## surface obtained from bare a-InGaZnO4 by exchanging 3.4 O per nm² for 2 F apiece, 1.16 nm² slab cell
HSE06//r2SCAN+rVV10 results
remark: a rebuilt layer, which a real surface needn't reach; one patch of a glass that a learned potential made
LUMO level of the upper half of the slab relative to vacuum: -5.69 eV

## HCl-adsorbed a-Al2O3 (7.2 HCl/nm², initially bare surface), 1.11 nm² slab cell
HSE06//r2SCAN+rVV10 results
remark: a rebuilt layer, which a real surface needn't reach; one patch of a glass that a learned potential made
LUMO level of the upper half of the slab relative to vacuum: -2.96 eV